{"formula": "lanthanum platinum boride LaPt4B", "sg": "P6/mmm", "xc": "r²SCAN", "interband ε2 (0.5 eV)": 69, "interband ε2 (0.75 eV)": 39, "interband ε2 (1 eV)": 32, "interband ε2 (1.25 eV)": 35, "interband ε2 (1.5 eV)": 27, "interband ε2 (2 eV)": 23}
{"formula": "barium scandium zirconium selenide Ba2ScZrSe6", "sg": "Fm-3m", "xc": "r2SCAN+rVV10", "interband ε2 (3 eV)": 8.8, "interband ε2 (5 eV)": 6.4}
{"formula": "lanthanum ruthenium iridium boride La2Ru2Ir3B4", "sg": "Fmmm", "xc": "r²SCAN", "interband ε2 (0.5 eV)": 35, "interband ε2 (0.75 eV)": 27, "interband ε2 (1 eV)": 33, "interband ε2 (1.25 eV)": 24, "interband ε2 (1.5 eV)": 18, "interband ε2 (2 eV)": 18}
{"formula": "Zr-Cu-Ga compound Zr2Cu2Ga", "sg": "Immm", "xc": "r²SCAN", "interband ε2 (0.5 eV)": 68, "interband ε2 (0.75 eV)": 48, "interband ε2 (1 eV)": 36, "interband ε2 (1.25 eV)": 34, "interband ε2 (1.5 eV)": 26, "interband ε2 (2 eV)": 16}
{"formula": "Ag2Au", "sg": "Immm", "xc": "r²SCAN", "interband ε2 (0.5 eV)": 25, "interband ε2 (0.75 eV)": 37, "interband ε2 (1 eV)": 16, "interband ε2 (1.25 eV)": 6.6, "interband ε2 (1.5 eV)": 3.6, "interband ε2 (2 eV)": 1.5}
{"formula": "V-Mo-Al compound V2Mo6Al", "sg": "C2/m", "xc": "r²SCAN", "interband ε2 (3 eV)": 26, "interband ε2 (5 eV)": 14}
{"formula": "scandium zirconium oxide Sc3ZrO6", "sg": "P2_1/m", "xc": "r²SCAN", "interband ε2 (0.5 eV)": 0.34, "interband ε2 (0.75 eV)": 0.81, "interband ε2 (1 eV)": 1.6, "interband ε2 (1.25 eV)": 3.7, "interband ε2 (1.5 eV)": 5.1, "interband ε2 (2 eV)": 3.8}
{"formula": "Ag2Au3S3", "sg": "C2", "xc": "r2SCAN+rVV10", "interband ε2 (0.5 eV)": 11, "interband ε2 (0.75 eV)": 3.7, "interband ε2 (1 eV)": 4.2, "interband ε2 (1.25 eV)": 4.5, "interband ε2 (1.5 eV)": 3.8, "interband ε2 (2 eV)": 3.2}
{"formula": "Hf3Zr3In2", "sg": "Pmmm", "xc": "r²SCAN", "interband ε2 (3 eV)": 14, "interband ε2 (5 eV)": 6.8}
{"formula": "Nb-Ni compound NbNi4", "sg": "Imma", "xc": "r²SCAN", "interband ε2 (3 eV)": 22, "interband ε2 (5 eV)": 7.9}
{"formula": "Sc-Ir-Sn compound ScIr2Sn2", "sg": "Pmmn", "xc": "r²SCAN", "interband ε2 (3 eV)": 13, "interband ε2 (5 eV)": 12}
{"formula": "yttrium palladium gallium silicide Y2Pd4GaSi3", "sg": "P-4m2", "xc": "r²SCAN", "interband ε2 (3 eV)": 6.2, "interband ε2 (5 eV)": 7.4}